Calculated properties

[r²SCAN] CuSc2SeS3 (#166): resistivity times mean free path along worst axis = 29.0 ×10⁻¹⁶ Ω m²